{"compound": "monoclinic CuMnBiSe3", "space_group": "P21/m", "system": "(010) face, thickness t = 7.9 Å", "method": "HSE", "remark": "not the ground state", "max. atomic spin moment ms [μ_B]": 4.540}
{"compound": "cubic Al5Se8", "space_group": "F-43m", "system": "(001) face, thickness t = 5.2 Å", "method": "GGA-PBEsol", "calculated band-gap energy [eV]": 0.0}
{"compound": "tetragonal TaP", "space_group": "I41md", "system": "Zr dopant on a Ta site, 1/18 substitution", "method": "HSE", "calculated HOMO-LUMO gap [eV]": 0.000}
{"compound": "monoclinic Ti2Ni3Si4", "space_group": "P21/c", "system": "Zr dopant on a Ti site, 1/8 substitution", "method": "r2SCAN+SOC", "mean density of states in a window of roughly ±0.4 eV centred on EF [states/eV per atom]": 0.432}
{"compound": "BeZnS2", "space_group": "P-4m2", "system": "Cl substituting for S, 1 in 16", "method": "GGA-PBEsol", "energy of substitution [eV]": 2.1}
{"compound": "Ni2InGa2", "system": "(10-10)-oriented film, thickness ≈ 11 Å, indices referred to the ordered cell, Zn substituted for the outermost Ga", "method": "MVS", "electron work function [eV]": 4.6}
{"compound": "monoclinic Cd2ZnS3", "space_group": "Cm", "system": "neutral missing Zn atom (site 2 of 2), pure-element reservoirs, 36-atom supercell", "method": "PET-OMat-S+D3(BJ) (machine-learned potential)", "formation enthalpy [eV]": 3.9}
{"compound": "monoclinic PtSe2Br2", "space_group": "C2/m", "system": "ultrathin sheet, 3 monolayers", "method": "HLE17", "ionization energy [eV]": 7.6}
{"compound": "monoclinic La2PtSi2", "space_group": "C2/m", "system": "(010) face, thickness t = 6.4 Å", "method": "GGA-PBEsol", "mean NN distance [Å]": 2.617, "film thickness (nucleus to nucleus) [Å]": 4.339, "smallest interatomic separation [Å]": 2.316}
{"compound": "triclinic PbSnS2", "space_group": "P1", "system": "Bi dopant on a Sn site (site 3 of 3), 1/6 substitution", "method": "HSE", "remark": "doubtful: this method may have relaxed the cell to another structure than the given one", "calculated largest gap near EF [eV]": 1.032, "calculated HOMO-LUMO gap [eV]": 0.000, "experiment": "undoped PbSnS2 (Pnma): optical gap 1.05 eV"}
{"compound": "hexagonal HfZrN2", "space_group": "P-6m2", "system": "W dopant on a Hf site, 1/9 substitution", "method": "HSE", "mean density of states in a window of roughly ±0.4 eV centred on EF [states/eV per atom]": 0.221}
{"compound": "hexagonal RbPbAs", "space_group": "P63mc", "method": "M06-2X", "calculated largest gap near EF [eV]": 2.044, "calculated HOMO-LUMO gap [eV]": 2.044}
{"compound": "rhombohedral Co2Pt2Ni3", "space_group": "R3m", "method": "GGA-PBEsol", "ΔEf [eV/atom]": 0.0}
{"compound": "Cs6Tl3Ti3Br17Cl", "space_group": "I4mm", "method": "HSE", "remark": "doubtful", "calculated largest gap near EF [eV]": 2.534}
{"compound": "rhombohedral Sr2RuAgO6", "space_group": "R3", "system": "Ba dopant on a Sr site (6-fold site), 1/8 substitution", "method": "PBEsol+DMFT", "maximum long-time d-shell magnetic moment in the paramagnetic phase [μ_B]": 1.269, "max. instantaneous d moment [μ_B]": 2.027}
{"compound": "monoclinic Sr2Pt2In", "space_group": "C2/c", "system": "(010) face, thickness t = 5.9 Å", "method": "GAM", "electron work function [eV]": 3.0}